Calculated properties

compound & symmetry & case & theory & remark & c44 [GPa] & polycrystalline Poisson's ratio ν (Hill average) & longitudinal sound speed in the polycrystalline material [km s⁻¹] & transverse elastic wave velocity in the polycrystal [km s⁻¹] & θD from elastic constants [K] \\
\hline
MgZn3Te4 & P-43m & - & DFT-r2SCAN & - & 27.96 & 0.303 & 3.817 & 2.030 & 217.7 \\
tetragonal LiZn2GaS4 & I-42m, no. 121 & - & MACE-MPA-0+D3(BJ) (machine-learned potential) & - & 42.60 & 0.319 & 5.371 & 2.769 & 342.8 \\
trigonal Ga2Al4AsBi5 & P3m1, no. 156 & fixed Ga2Al4AsSb5 cell & PET-OMAD-S (machine-learned potential) & - & 16.66 & 0.364 & 3.573 & 1.650 & 182.6 \\
trigonal Co2AlSn2 & P-3m1, no. 164 & - & MACE-MPA-0 (machine-learned potential) & - & 64.29 & 0.301 & 5.179 & 2.762 & 363.7 \\
trigonal Mg3Hg3S4Te2 & P3m1, no. 156 & - & MACE-MPA-0 (machine-learned potential) & - & 12.24 & 0.361 & 3.434 & 1.602 & 176.2 \\
W5Mn3 & I4/mmm & on the lattice of Fe5Mn3 & MACE-MPA-0 (machine-learned potential) & - & 208.5 & 0.390 & 6.684 & 2.839 & 427.4 \\
rhombohedral Pb2La2ZnW2O12 & R-3, no. 148 & - & CHGNet 0.3.0 (machine-learned potential) & - & 29.53 & 0.336 & 3.535 & 1.757 & 245.0 \\
cubic VCu3 & Fm-3m, no. 225 & - & PET-OMat-S (machine-learned potential) & - & 113.6 & 0.353 & 5.250 & 2.501 & 363.4 \\
tetragonal InPtAu6 & I4/mmm, no. 139 & - & MACE-MPA-0 (machine-learned potential) & - & 23.39 & 0.427 & 3.060 & 1.090 & 140.3 \\
Co5Pd4 & I4/mmm & - & PET-OMat-S (machine-learned potential) & - & 107.2 & 0.289 & 4.991 & 2.720 & 384.1 \\
tetragonal CoPt6Sn & P4/mmm, no. 123 & - & PET-OMat-S (machine-learned potential) & - & 61.39 & 0.380 & 3.900 & 1.716 & 230.2 \\
trigonal BaPtTeO6 & P312, no. 149 & - & MACE-MPA-0 (machine-learned potential) & - & 33.64 & 0.310 & 4.689 & 2.460 & 324.6 \\
hexagonal MgHf5 & P-62m, no. 189 & - & MACE-MPA-0 (machine-learned potential) & - & 51.95 & 0.292 & 3.875 & 2.099 & 248.4 \\
rhombohedral strontium hexafluoroplumbate & R-3, no. 148 & - & SevenNet-0 (machine-learned potential) & - & 33.50 & 0.218 & 3.438 & 2.064 & 247.6 \\
tetragonal ordered W0.5Mo2.5Al & P-4m2, no. 115 & - & EAM (force field) & - & 89.08 & 0.301 & 6.374 & 3.401 & 444.6 \\
tetragonal Sr4Cr2C & I4_1/amd, no. 141 & - & SevenNet-l3i5 (machine-learned potential) & not the ground state & 21.09 & 0.216 & 3.564 & 2.144 & 220.0 \\